Calculated properties

| Crystal | System | Method | Remark | Photon energy at which the O K-edge absorption cross section first reaches 0.25 Mb [eV] | Center of gravity of the O K-edge absorption from 528 to 548 eV [eV] | O K-edge NEXAFS peak position (1st of 3) [eV] | Photon energy of O K-edge absorption peak 2 of 3 [eV] | Energy position of peak 3 of 3 in the O K-edge absorption spectrum [eV] |
|---|---|---|---|---|---|---|---|---|
| amorphous InGaZnO₄ quenched at 270 K/ps | O atom (neighbours Ga at 1.92 Å (which has 5 O), Zn at 1.94 Å (4 O), Zn at 2.08 Å (5 O), In at 2.36 Å (6 O)), sample 7, generated by quenching, no defect introduced, smeared by 1 eV, energy axis anchored to the peak position measured for ZnO | r²SCAN with half a core hole | such values missed their lab check; a learned potential made the glass | 532.10 | 539.02 | 534.4 | 539.2 | 542.0 |